polar o-ZrO₂ co-doped on the cation sublattice with In (3.12%) and Ta (3.12%) (stress-free, one quasi-random Zr30InTaO64 cell) was studied in DFT (LDA) (remark: not checked against measurements), where its Hill-averaged bulk modulus equals 222 GPa and its G_VRH equals 109 GPa.
Within PBE0-D3(BJ)//ωB97X-D3(BJ), gas-phase Ga(NCO)₂⁺ production via e⁻ + Ga(NCO)₃ → Ga(NCO)₂⁺ + NCO + 2e⁻ (remark: not checked against measurements) is found to have a thermochemical reaction threshold ΔE(0 K) of 12.18 eV.
A Ru atom (bonded to 10 C) of intact adsorbed Ru(EtCp)2 on bare Ru(0001) (coverage 0.99 per nm²) was studied in PBEsol ΔSCF on r2SCAN+rVV10 geometries (remark: its lab check passed, but had no case like this; at best metastable, as a reacted form is lower; a charge-transfer final state, so the main line may lie higher; less sure for a transition metal in a compound), where its EB(Ru 3d5/2) (EF = 0, calibrated to one experimental line) equals 280.25 eV and its Ru 3d5/2 binding energy shift relative to the substrate peak equals 0.26 eV.
Within r2SCAN on r2SCAN+rVV10 geometries, a C atom (bonded to O, and to 4 W of the surface) of intact adsorbed CO on bare W(110) (coverage 0.88 per nm²) is found to have an atoms-in-molecules (AIM) charge on C in the ground state of 0.06 e, a Bader atomic charge q(C) in the core-hole final state, hole charge counted of -0.56 e and a screening electrons gained by the adsorbate with the core hole (Bader count, which overstates charge transfer) of 1.08.